Computed values

ωB97X-D3(BJ) run on vapor-phase abstraction reaction of NbCl5 with hydrogen atoms producing NbCl4 and HCl finished: q_Hirshfeld(Nb) in product 1 = 0.67 e, new H–Cl bond length in the second product = 1.28 Å, Mayer bond order (MBO) of the newly formed H–Cl bond in the second product = 0.99
ωB97X-D3(BJ) run on formation of Nb(CH3)3Cl and SiH3Cl from Nb(CH3)3Cl2 and SiH3 via gas-phase abstraction finished: q_Hirshfeld(Nb) in product 1 = 0.73 e, new Si–Cl bond length in the second product = 2.05 Å, Mayer bond order (MBO) of the newly formed Si–Cl bond in the second product = 1.13, Hirshfeld charge on Si in the second product = 0.34 e
ωB97X-D3(BJ) run on formation of NbBr4 and CH3Br from NbBr5 and CH3 via gas-phase abstraction finished: q_Hirshfeld(Nb) in product 1 = 0.55 e, new C–Br bond length in the second product = 1.93 Å, Mayer bond order (MBO) of the newly formed C–Br bond in the second product = 1.00, Hirshfeld charge on C in the second product = -0.10 e